HSE06-D3(BJ)//r²SCAN+rVV10 run on α-cristobalite SiO₂(101) surface with 4.9 single silanol groups/nm², reaction Zn-O-H* + AlMe3 → Zn-O-AlMe2* + CH4 (next cycle's ligand exchange; following O-H* + ZnMe2 → O-ZnMe* + CH4 and then O-ZnMe* + H2O → O-Zn(OH)* + CH4; the grafted Zn is bonded to one O and one OH of the surface), 1.63 nm² surface cell (remark: not checked against measurements) finished: E_ads before reaction (negative = bound) = -1.81 eV, energy of reaction ΔE_r (reactants and products both separated) = -2.08 eV, E(adsorbed products before desorption) − E(separated reactants) = -1.99 eV